Within r²SCAN + spin-orbit coupling, holes in scheelite-type BaWO4 in I41/a (remark: The holes are so heavy that they may hop rather than move in bands, which the calculation assumes) is found to have a highest power factor over relaxation time (300 K) of 16 ×10¹⁰ W/(m K² s), a highest power factor over relaxation time (600 K) of 20 ×10¹⁰ W/(m K² s) and a highest power factor over relaxation time (900 K) of 20 ×10¹⁰ W/(m K² s).
NdRh2P2 in P4/nmm was studied in r²SCAN, where its phonon energy below which half of the resistivity at 77 K lies equals 14 meV.
Within r²SCAN, ErBi$_2$O$_4$I in P4/mmm, tetragonal is found to have a rms displacement along one axis at 298 K (Er) of 0.077 Å, a rms displacement along one axis at 298 K (Bi) of 0.075 Å, a rms displacement along one axis at 298 K (O) of 0.085 Å and a rms displacement along one axis at 298 K (I) of 0.114 Å.
MnRh4 in I4/m was studied in GGA-PBEsol, where its resistivity at 300 K equals 24.0 μΩ cm.
Sr2InIrO6 in C2/m was studied in PBEsol+U, where its static permittivity equals 21.7.
Li$_2$SrSnS$_4$ in I$\bar{4}$2m, tetragonal was studied in r²SCAN, where its rms displacement at 298 K (Li, c) equals 0.175 Å, its rms displacement at 298 K (Li, perpendicular to c) equals 0.132 Å, its rms displacement at 298 K (Sr, c) equals 0.119 Å, its rms displacement at 298 K (Sr, perpendicular to c) equals 0.113 Å, its rms displacement at 298 K (Sn, c) equals 0.101 Å and its rms displacement at 298 K (Sn, perpendicular to c) equals 0.093 Å.
Within r²SCAN, CuAlTeS in I2$_1$2$_1$2$_1$, orthorhombic (T = 300 K) is found to have a lattice thermal conductivity (a) of 4.4 W/(m K), a lattice thermal conductivity (b) of 3.9 W/(m K) and a lattice thermal conductivity (c) of 4.3 W/(m K).
GaPSe$_2$S$_2$ in P222, orthorhombic was studied in r²SCAN and r²SCAN+rVV10, where its refractive indices for light polarised (along a) equals 2.187, its refractive indices for light polarised (along b) equals 2.263 and its refractive indices for light polarised (along c) equals 2.095.